Q: What does GGA-PBEsol give for Cd-doped Al Σ5 (210)[001] symmetric tilt grain boundary (fcc) (one impurity atom per 0.89 nm²) (remark: the same calculation in r2SCAN missed its lab check)?
A: The segregation energy from a substitutional site in bulk Al (negative if bound) (most stable site) is -0.38 eV.